DFT results

tetragonal K2NaAuO (P4/mmm)
functional: SevenNet-l3i5+D3(BJ) (machine-learned potential)
Voigt–Reuss–Hill shear modulus: 15.17 GPa
polycrystalline Young's modulus (Hill): 38.10 GPa
elastic tensor component C11: 52.50 GPa
elastic tensor component C12: 5.92 GPa
elastic tensor component C13: 14.85 GPa
elastic tensor component C33: 60.40 GPa

tetragonal ordered Mg0.5Zn0.5SnAs2 (I-4)
functional: DFT (PBEsol)
Voigt–Reuss–Hill shear modulus: 25.93 GPa
polycrystalline Young's modulus (Hill): 67.35 GPa
elastic tensor component C11: 76.86 GPa
elastic tensor component C12: 44.70 GPa
elastic tensor component C13: 44.45 GPa
elastic tensor component C33: 80.76 GPa